First-principles data

At the r²SCAN level, Mg2RuCu [P4/mmm, tetragonal] (biaxially strained by +2% in the (110) plane) shows an electronic density of states near the Fermi level (within about 0.2 eV) of 0.445 states/eV per atom, a ⟨vF⟩ of 4.633 10⁵ m/s, an energy relative to the unstrained structure of 6.729 meV/atom and an average of the two in-plane principal stresses (tension taken as positive) of 3.572 GPa.

At the GGA-PBEsol level, Ba2PbMnO6 [P-3m1, trigonal] (120° spiral magnetic order) shows a calculated bandgap of 1.07 eV.

According to revTPSS, YRu4Sn6 [I-42m, tetragonal] has a calculated bandgap of 0.00 eV.

According to r²SCAN+rVV10, Hf2VMoN2 [Amm2, orthorhombic] has an enthalpy of formation of -1.05 eV/atom.

According to AM05, MnBPb [P2_1/m, monoclinic] (90° spiral magnetic order) has an electronic density of states near the Fermi level (within about 0.4 eV) of 0.816 states/eV per atom, a maximum local spin moment of 2.234 μ_B and an energy relative to the solution from a ferromagnetic initial guess of 71.93 meV per Mn atom.

According to GGA-PBEsol, Au3Cu3P2S8 [P1, triclinic] has an enthalpy of formation of -0.17 eV/atom.

At the PET-OMat-S (machine-learned potential) level, V2Ti3Si4 [P2_1/c, monoclinic] (biaxially strained by -0.75% in the (001) plane) shows an average volume per atom of 14.3 Å^3/atom.

According to HSE06, Ta4AlSn [I422, tetragonal] has an elastic modulus C33 of 305.3 GPa, an elastic modulus C44 of 127.6 GPa, a Poisson's ratio (Voigt–Reuss–Hill average) of 0.304, a longitudinal wave speed cL in a polycrystal of 4.784 km/s, a polycrystalline transverse sound velocity of 2.538 km/s and a Debye temperature from elastic constants of 321.3 K.

At the r²SCAN level, indium nitride (InN) [P4_2/mnm, tetragonal] shows a mass per unit volume of 6.540 g cm⁻³, a mean nearest-neighbour distance of 2.135 angstrom, a lattice parameter along the a axis of 6.069 angstrom, a unit-cell parameter c of 3.552 angstrom and an average nearest-neighbor distance at the 4-coordinate In site of 2.166 angstrom. As measured, InN (P63mc) has a density of 6.89 g/cm³ (298 K, Archimedean displacement).

At the r²SCAN level, CsAuHgS2 [Cmme, orthorhombic] shows a CBM effective mass of 0.45 mₑ.

At the GGA-PBEsol level, YRu [Pm-3m, cubic] shows a K0 of 124 GPa.

At the HSE06 level, BeCo2Si [P4/mmm, tetragonal] shows an elastic modulus C13 of 137.4 GPa, an elastic modulus C33 of 458.3 GPa, an elastic modulus C44 of 163.4 GPa, a Poisson's ratio (Voigt–Reuss–Hill average) of 0.241, a longitudinal wave speed cL in a polycrystal of 8.071 km/s and a polycrystalline transverse sound velocity of 4.714 km/s.

At the HSE06 level, Ba2SrUO6 [Fm-3m, cubic] shows a calculated bandgap of 4.29 eV.

At the PBE0 level, Cd2Pb2Se3Te [P3m1, trigonal] (keeping the Cd2Hg2Se3Te lattice) shows a photon energy at which the absorption coefficient reaches 10 μm⁻¹ of 2.914 eV, an optical reflectivity at a wavelength of 589 nm of 23.52 %, a real refractive index (589 nm) of 2.883, an absorption index k at 589 nm of 0.000, a real refractive index (193 nm) of 2.294 and an absorption index k at 193 nm of 2.187.

According to r²SCAN, SrCaIrAuIn4 [P1] has an electronic density of states near the Fermi level (within about 0.4 eV) of 0.438 states/eV per atom.

According to GGA-PBEsol, Sc6AgTeSe [P-62m, hexagonal] has an enthalpy of formation of -0.70 eV/atom.

According to HSE06, CaAu4P2 [R-3m, rhombohedral] has a calculated bandgap of 0.00 eV.

At the r²SCAN+SOC level, Ba2UMnS6 [Fm-3m] (+1% uniaxial strain along [110]) shows a maximum local spin moment of 4.002 μ_B and a maximum absolute m_orb over all atomic sites of 0.432 μ_B.

According to sX-LDA, NaGeSb [P6_3mc, hexagonal] (remark: doubtful: the gap is so narrow that the bands may be crossed or inverted) has a calculated min. direct gap of 0.517 eV.

According to MACE-MPA-0 (machine-learned potential), SrAuS2 [C2/m] has a GH of 14.13 GPa, an E_VRH of 38.39 GPa, a Poisson's ratio (Voigt–Reuss–Hill average) of 0.358, a longitudinal wave speed cL in a polycrystal of 3.356 km/s, a polycrystalline transverse sound velocity of 1.577 km/s and a Debye temperature from elastic constants of 179.6 K.

At the GGA-PBEsol level, MgZn2Se3 [I-4m2, tetragonal] shows an enthalpy of formation of -0.84 eV/atom.

At the r²SCAN level, Ga4Al3InAs6P2 [Cm, monoclinic] shows an average volume per atom of 22.8 Å^3/atom.

According to MS0, WZrSiGe3 [C2, monoclinic] (remark: doubtful: it includes the strain energy of another functional's geometry) has an enthalpy of formation of -0.20 eV/atom.

According to r²SCAN, Sc2PSb [P6_3/mmc, hexagonal] has an electronic density of states near the Fermi level (within about 0.2 eV) of 0.252 states/eV per atom, a GH of 51.68 GPa, an E_VRH of 128.9 GPa, an elastic modulus C11 of 133.9 GPa, an elastic modulus C12 of 48.94 GPa and an elastic modulus C13 of 63.42 GPa.